unimolecular decomposition of CF$_{2}$BrI(g) to CF$_{2}$Br(g) and I(g) by PBE0-D3(BJ)//ωB97X-D3(BJ) (remark: not checked against measurements) -> bond dissociation energy at 0 K 1.99 eV